Q: What does PBEsol give for ordered Nb0.5Ta1.5Si (Fmm2) (remark: without LO-TO splitting)?
A: The top optical phonon is 435 cm-1.

Task: estimate the PBEsol result for ordered Sr0.5Ca0.5AgAuSi2 (C222) (at the lattice parameters of SrCaAg2Cu2Si4) (remark: without LO-TO splitting).
Answer: top optical phonon 487 cm-1

Task: estimate the LDA result for Cu2CdSiSeTe3 (Cm) (remark: without LO-TO splitting).
Answer: top optical phonon 369 cm-1

Task: estimate the r2SCAN+D3(BJ)-ATM result for RbMgInBr6 (P312) (at the lattice parameters of RbCdInBr6) (remark: without LO-TO splitting).
Answer: top optical phonon 242 cm-1

Q: What does GFN1-xTB (tight binding) give for 1T-NbSe2 (remark: without LO-TO splitting)?
A: The top optical phonon is 273 cm-1.

Q: What does HSE06 give for KCdTlCl6 (P312) (remark: without LO-TO splitting)?
A: The top optical phonon is 252 cm-1.

Task: estimate the rVV10 result for TiSnS3Se (Pm) (at a pressure of 2 GPa) (remark: without LO-TO splitting).
Answer: top optical phonon 323 cm-1

Task: estimate the HSE12s result for RbTlCuAuI4 (C2) (-1% strain applied along the [100] axis) (remark: without LO-TO splitting).
Answer: top optical phonon 236 cm-1